Computed values

Formula, Space group, Case, Functional, Result
Ag1 Cu9, P4/mmm, -, MEAM (force field), shear modulus (Hill average) 53.37 GPa; Young's modulus (Hill average) 142.2 GPa; elastic constant C11 218.4 GPa; elastic constant C12 84.28 GPa; elastic constant C13 124.5 GPa; elastic constant C33 169.0 GPa
MgCdCu2O4, Cmmm, -, PBEsol+DMFT, computed band gap 2.98 eV
Ag1 B1 O4 Zn2, I-42m, "(100) facet, film 9.5 angstroms in thickness", DFT (r2SCAN), surface energy 1.51 J/m2
MgLaCoAl2, P4/mmm, -, HSE12s, density of states within about 0.4 eV of the Fermi level 0.286 states/eV per atom